Calculated properties

According to r²SCAN+D3(BJ), Pt3ZrTeSe7 (space group P3m1) ([11-20] axis strained uniaxially by -3%) has a mean transverse strain of 1.381 %.
According to GGA-PBEsol, Mn3CoFe6Ni6 (space group I4mm) ([001] axis strained uniaxially by +3%) has a mean transverse strain of -0.806 %.
At the r²SCAN level, Ag3Au3O4 (space group R-3m) ([0001] axis strained uniaxially by +1.2%) shows a mean transverse strain of -0.312 %.
According to r²SCAN, La2AsN (space group P4/mmm) (+1.2% uniaxial strain along [110]) has a mean transverse strain of -0.209 %.
At the r²SCAN level, ScSbS (space group P4/nmm) ([001] axis strained uniaxially by +3%) shows a mean transverse strain of -0.409 %.
According to HSE, LuZnPO (space group R-3m) ([0001] axis strained uniaxially by +2.4%) has a mean transverse strain of -0.446 %.
At the r²SCAN level, MgPb3Sn2Se6 (space group P3m1) ([11-20] axis strained uniaxially by +1%) shows a mean transverse strain of -0.316 %.
According to r²SCAN, La2Au6Al (space group P-3m1) ([0001] axis strained uniaxially by -1.6%) has a mean transverse strain of 0.730 %.